Computed values

crystal, symmetry, method, result
Nb1 Pd3, #194, r2SCAN, resistivity times mean free path along worst axis 24.1 ×10⁻¹⁶ Ω m²
Ca5 S1 Se4, #71, r2SCAN+rVV10 shifted to the HSE06 gap, refractive index at long wavelengths 2.23; electronic permittivity 4.96; refractive index at 589 nm 2.33; birefringence at long wavelengths 0.001; birefringence at 589 nm 0.002; Abbe number 16
Ge1 Rh4 Si3, #6, r2SCAN, states at the Fermi level per eV per atom of its element (Rh 4d) 0.43; states at the Fermi level per eV per atom of its element (Ge 4s) 0.034; states at the Fermi level per eV per atom of its element (Ge 4p) 0.16; states at the Fermi level per eV per atom of its element (Si 3p) 0.14
C4 Ir1 Sc3, #12, r2SCAN, permittivity at 633 nm (ε1) 8.1; permittivity at 633 nm (ε2) 13
Cu3 Pt1, #139, r2SCAN, unscreened plasma energy of free electrons 5.52 eV; least unscreened plasma energy over polarisations 5.35 eV; plasmonic quality −ε1/ε2 at 633 nm 0.62; sunlight absorbed by an opaque piece 31 %; daylight through a 10 nm film 25 %; width of hyperbolic range 0.00 eV
Mg2 Ni1 Pt1 Zn2 Zr2, #115, r2SCAN, "electrons per atom (filled shells, Zr 4d) 3.7; band centre from the Fermi level (filled shells, Zr 4d) -2.03 eV; electrons per atom (filled shells, Ni 3d) 8.9; band centre from the Fermi level (filled shells, Ni 3d) -1.71 eV; electrons per atom (filled shells, Pt 5d) 9.1; band centre from the Fermi level (filled shells, Pt 5d) -3.63 eV"
Ag1 Cr1 Se3 Sn1, #63, r2SCAN, field gradient Vzz (Ag) -14.9 ×10²¹ V/m²; field gradient's asymmetry (Ag) 0.05; field gradient Vzz (Cr) 5.43 ×10²¹ V/m²; field gradient's asymmetry (Cr) 0.19; quadrupole coupling size (Cr) 19.7 MHz; highest NQR line (Cr) 9.91 MHz
Nd1 O3 V1, #2, r2SCAN+U, hole mass (at 20° from c) 5.2 m_e; hole mass (at 21° from [110]) 5.6 m_e; hole mass (along [1−10]) 33 m_e